Simulation summary

compound  case  functional  remark  energy of the transition state relative to the gas-phase reactant [eV]
CH3CH2OH* → CH2CH2OH* + H* on Mo(110) precovered with 5.3 Br/nm²  1.12 nm² cell  optB88-vdW//rev-vdW-DF2  the same calculation in rev-vdW-DF2 missed its lab check on clean surfaces' barriers; any barrier to entering the layer is left out  0.24
reaction Ru(EtCp)(dmpd)* → Ru(cyclo[C(CHCH3)CHCHCHCH])(dmpd)* + H* on Ru(0001) precovered with 5.0 H per nm²  1.59 nm² cell, dmpd: 2,4-dimethylpentadienyl  r²SCAN+rVV10//rev-vdW-DF2  the same calculation in rev-vdW-DF2 missed its lab check on clean surfaces' barriers; the search may have missed a lower arrangement of the layer; any barrier to entering the layer is left out  -1.53
dissociation of adsorbed O2 into 2 O adatoms on Rh(111) with CH2CHCH2 preadsorbed at 3.0 nm⁻²  1.01 nm² cell  rev-vdW-DF2  this method missed its lab check on clean surfaces' barriers; any barrier to entering the layer is left out  -1.80
reaction Cu(acac)2* → Cu(acac)* + acac* on Al-terminated θ-CuAl2(001) precovered with 15.9 Al per nm²  1.83 nm² cell, acac: acetylacetonate  optB88-vdW//rev-vdW-DF2  the same calculation in rev-vdW-DF2 missed its lab check on clean surfaces' barriers; the saddle is mainly another motion than the bond's breaking  -4.52
elementary step AlHCl2* + * → AlHCl* + Cl* on Ir(111)  -  r²SCAN+rVV10//rev-vdW-DF2  the same calculation in rev-vdW-DF2 missed its lab check  -3.24
SiH4* → SiH3* + H* on Si-terminated tetragonal MoSi2(112) with 16.9 preadsorbed Si atoms/nm²  1.24 nm² cell  RPBE//rev-vdW-DF2  the layer has a lower arrangement that the search missed; the surface itself rearranges; counts from the reactant's rearranged layer  0.64